Computed values

[RPBE molecular dynamics] (2×1)-reconstructed silicon (100) surface with one chlorine atom bonded to each dimer atom, one impact of a neutral 50 eV Ar atom, incident at 55° from the normal, on a line that passes 0.91 Å from Cl 1.9 Å above the top and 1.65 Å from Si 1.2 Å below the top, slab at 0 K (remark: not checked against measurements; one trajectory, not a mean): final translational energy E_f of scattered Ar = 3.51 eV, fraction of incident energy retained by the reflected Ar = 7.0 %
[r2SCAN molecular dynamics] unterminated amorphous Al₂O₃, one impact of a neutral 25 eV Ar atom, incident along the normal, aimed at a point 0.1 Å from the middle of the widest gap between the top atoms, on a line that passes 0.60 Å from O 1.6 Å below the top and 1.78 Å from Al 1.7 Å below the top, slab at 0 K (remark: not checked against measurements; the total energy wasn't well conserved; one trajectory, not a mean; a learned potential made the glass): final translational energy E_f of scattered Ar = 3.07 eV, fraction of incident energy retained by the reflected Ar = 12.3 %
[r2SCAN molecular dynamics] molybdenum (110) with 0.5 monolayer of adsorbed oxygen in threefold hollow sites, forming a (2×1) superstructure, one impact of a neutral 35 eV Ar atom, incident along the normal, aimed at a point 0.1 Å from the highest Mo atom, on a line that passes 1.77 Å from O 1.1 Å above the top and 1.78 Å from O 1.1 Å above the top, slab at 0 K (remark: not checked against measurements; one trajectory, not a mean): final translational energy E_f of scattered Ar = 10.70 eV, fraction of incident energy retained by the reflected Ar = 30.6 %, angle of reflection θr of Ar relative to the normal = 40 deg, total scattering angle of reflected Ar with respect to the incident beam direction = 140 deg
[r2SCAN molecular dynamics] monolayer WSe₂, one impact of a neutral 15 eV Ar atom, incident along the normal, aimed at a point 0.1 Å from the highest W atom, on a line that passes 1.84 Å from Se at the top and 1.87 Å from Se at the top, slab at 0 K (remark: not checked against measurements; one trajectory, not a mean): final translational energy E_f of scattered Ar = 5.21 eV, fraction of incident energy retained by the reflected Ar = 34.7 %, angle of reflection θr of Ar relative to the normal = 0 deg, total scattering angle of reflected Ar with respect to the incident beam direction = 180 deg